Simulation summary

MgCdZnSe<sub>3</sub> (space group Imm2) by DFT (PBEsol) → volume 25.5 Å³ per atom
SrNi<sub>2</sub>Sb<sub>2</sub> (100) (space group P4/nmm), 6.7 Å film by DFT-LDA → work function 3.71 eV
BeV<sub>2</sub>O<sub>6</sub> (space group C2), neutral O vacancy (site 1 of 3), 36-atom cell, from the pure elements by r2SCAN meta-GGA → formation energy 3.41 eV
ThCr2Si2-type ErFe₂Ge₂ by DFT (PBEsol) → volume 15.4 Å³ per atom
Rb<sub>5</sub>AgSb<sub>2</sub> (space group R-3m), neutral Rb-on-Ag antisite defect, 32-atom cell by MS-PBEl (remark: doubtful) → calculated widest gap near the Fermi level 0.921 eV
Na<sub>3</sub>MgHP<sub>2</sub>O<sub>8</sub> (space group P-1), neutral P vacancy, 45-atom cell by r2SCAN meta-GGA → net spin moment of the cell 1 μB, largest spin moment on one atom 0.841 μB
MgCd<sub>2</sub>Zn<sub>2</sub>S<sub>5</sub> (space group Cm) by r2SCAN meta-GGA → formation energy -1.05 eV per atom
Ti<sub>2</sub>CrCo (110) (space group P4/mmm), 4.2 Å film by r2SCAN meta-GGA → mean distance to the nearest neighbour 2.367 Å, distance between the film's outermost nuclei 2.342 Å, shortest distance between two atoms 2.365 Å
Th<sub>7</sub>Te<sub>12</sub> (space group P-6), neutral interstitial C, 38-atom cell, Te-rich by HSE06 hybrid DFT (remark: doubtful: it includes the strain energy of another functional's geometry) → formation energy 0.44 eV
Ba<sub>9</sub>Ga<sub>4</sub> (101) (space group I4/m), 10.4 Å film by DFT (PBEsol) → density of states within about 0.2 eV of the Fermi level 0.984 states/eV per atom
MgSc<sub>3</sub>Pd<sub>2</sub> (space group P4/mmm) by SCAN+rVV10 (remark: doubtful: it includes the strain energy of another functional's geometry) → formation energy -0.69 eV per atom
Ta<sub>3</sub>Mo (001) (space group Pmma), 9.2 Å film by PET-OMAD-S (machine-learned potential) → surface energy 2.60 J/m²
Sr<sub>2</sub>Pt<sub>2</sub>Al<sub>3</sub> (100) (space group C2/m), 4.9 Å film by r2SCAN meta-GGA → mean distance to the nearest neighbour 2.586 Å, distance between the film's outermost nuclei 3.619 Å, shortest distance between two atoms 2.477 Å
Nb<sub>4</sub>InGaC<sub>2</sub> (space group P-6m2), neutral Nb self-interstitial, 32-atom cell, from the pure elements by HSE06 hybrid DFT (remark: doubtful: it includes the strain energy of another functional's geometry) → formation energy 1.84 eV
orthorhombic SiS<sub>2</sub>, Cu dopant on a Si site, 1 in 12 by r2SCAN+D3(BJ) → substitution energy 4.17 eV
Mo3S3Br (space group R-3), neutral Br vacancy, 28-atom cell by r2SCAN+SOC → density of states within about 0.4 eV of the Fermi level 0.558 states/eV per atom
Ni3Sn-type Ti<sub>3</sub>In, Au dopant on an In site, 1 in 6 by HSE06 hybrid DFT → substitution energy 0.34 eV
Ca<sub>2</sub>Pd<sub>6</sub>Sb<sub>3</sub> (space group P31m) by r2SCAN+SOC → density of states within about 0.4 eV of the Fermi level 0.352 states/eV per atom
CdZnTe2 (space group P1) by r2SCAN meta-GGA → lattice constant a 4.452 Å, lattice constant b 8.634 Å, lattice constant c 13.91 Å
Au<sub>7</sub>Cu<sub>2</sub> (space group P-62m), neutral Cu vacancy, 27-atom cell, Au-rich by PET-OMat-S (machine-learned potential) → formation energy 0.31 eV
In<sub>2</sub>B<sub>2</sub>PSb<sub>3</sub> (space group P-4m2) by DFT (PBEsol) → density of states within about 0.4 eV of the Fermi level 0.135 states/eV per atom
VPd<sub>5</sub> (100) (space group Cmmm), 7.7 Å film by optPBE-vdW (remark: doubtful) → work function 5.08 eV
Sr4Cu3Ga (space group Pmm2), neutral Sr vacancy (next to 7 Cu and 6 Sr), 32-atom cell by DFT (PBEsol) → density of states within about 0.4 eV of the Fermi level 0.655 states/eV per atom
YGaAl<sub>2</sub>N<sub>4</sub> (space group Pm), Pb dopant on a Ga site, 1 in 4 by DFT (PBEsol) → net spin moment of the cell 0.926 μB, largest spin moment on one atom 0.173 μB
La<sub>2</sub>Zn<sub>6</sub>Ge<sub>3</sub> (space group P-62m), Al dopant on a Zn site (7-fold site), 1 in 18 by HSE06 hybrid DFT → density of states within about 0.4 eV of the Fermi level 0.164 states/eV per atom
Au<sub>2</sub>AgCuIn (11-20) (space group R3m), 4.5 Å film by PET-MAD-S 1.6 (machine-learned potential) → surface energy 0.85 J/m²
Zr<sub>2</sub>WTi<sub>2</sub>C<sub>5</sub> (space group R-3m), P dopant on a C site (next to 6 Ti), 1 in 20 by OFR2 → density of states within about 0.4 eV of the Fermi level 0.260 states/eV per atom
Cu2Sb-type MnAlGe, Ru dopant on a Mn site, 1 in 8 by r2SCAN+rVV10 (remark: doubtful: it includes the strain energy of another functional's geometry) → substitution energy -0.15 eV
InSbTe<sub>2</sub> (11-20) (space group R3m), 6.4 Å film by sX-LDA (remark: doubtful: the gap is so narrow that the bands may be crossed or inverted) → calculated smallest direct gap 0.124 eV
RbSnCl<sub>2</sub>I (001) (space group P2<sub>1</sub>/m), 8.2 Å film by HSE12 (remark: doubtful: the cell's symmetry or starting geometry may have kept it from a lower structure) → calculated band gap 3.10 eV
PdSe<sub>2</sub> (space group Pbca), Be dopant on a Pd site, 1 in 8 by HSE06 hybrid DFT (remark: doubtful: it includes the strain energy of another functional's geometry) → substitution energy 0.28 eV
TiS (space group P-6m2), Cu dopant on a Ti site, 1 in 18 by r2SCAN+rVV10+SOC (remark: doubtful: it includes the strain energy of another functional's geometry) → substitution energy 3.72 eV